{"compound": "hydroxylated m-HfO2(-111) (2.3 terminal OH, 2.3 bridging OH and 2.3 H2O nm⁻²)", "system": "reaction O-H* + MoO2Cl2 → O-MoO2Cl* + HCl (first ligand exchange), cell area 1.31 nm²", "method": "RPBE//r2SCAN+rVV10", "remark": "not checked against measurements; other bonds change too", "net energy change from isolated reactants to isolated products [eV]": -0.12, "reaction energy ΔE_r before product desorption, referenced to the separated reactants [eV]": -0.13, "volatile by-product desorption energy [eV]": 0.01}
{"compound": "α-cristobalite SiO2(101) with 4.9 single silanols per nm²", "system": "etch step (*NH)SiF(CH3)2 + HF(g) + NH3(g) → *NH2 + NH3(g) + SiF2(CH3)2(g) (HF breaking the last Si-N back bond, with NH3 as the proton's relay), 1.63 nm² cell", "method": "rev-vdW-DF2//r2SCAN+rVV10", "remark": "r2SCAN+rVV10 missed its lab check on barriers; a higher saddle may lie on the way; a proton is already shared or passed in the adsorbed state", "activation energy from the adsorbed state [eV]": 0.73, "overall activation energy (maximum energy rise from any state to any later state, desorption included) [eV]": 1.07}
{"compound": "Si(100)-(2×1), with one Cl on each dimer atom", "system": "one impact of a neutral 5 eV F atom, incident along the normal, on a line that passes 1.91 Å from Si 1.2 Å below the top and 0.14 Å from Si 2.5 Å below the top, slab at 0 K", "method": "DFT-r2SCAN", "remark": "not checked against measurements; one trajectory, not a mean", "net energy change after the F impact: relaxed slab with the F plus whatever left it at rest, minus pristine slab plus free F [eV]": -2.32}
{"compound": "4H-SiC", "system": "Ta in an interstitial position, 4H polytype, charge +2, spin 1/2, about Cs symmetry, nucleus: Si with 3 C at 1.76 to 1.92 Å and 1 Ta at 2.26 Å, 2.26 Å from the atom with the most spin", "method": "DFT-HSE06", "integrated spin magnetization in the atom's Voronoi volume [electrons]": -0.012, "integrated s spin density inside the atomic PAW sphere [electrons]": -0.001, "net p-electron spin within the atom's projector augmented-wave sphere [electrons]": -0.009, "d-orbital spin population in the atom's PAW sphere [electrons]": 0.001}
{"compound": "bare β-Si3N4(10-10)", "system": "Ru atom (bonded to 10 C, and to Si of the surface) of intact adsorbed RuCp2, coverage 0.76 per nm²", "method": "r2SCAN ΔSCF on r2SCAN+rVV10 geometries", "remark": "not checked against measurements; less sure, as electrons probably drifted into a level that the hole pulls down; less sure for a transition metal in a compound", "core-level Ru 3d5/2 binding-energy shift (relative to Ru bonded to 10 C in gaseous RuCp2) [eV]": 2.16, "final-state (screening) part of the Ru 3d5/2 shift (relative to Ru bonded to 10 C in gaseous RuCp2) [eV]": -1.40}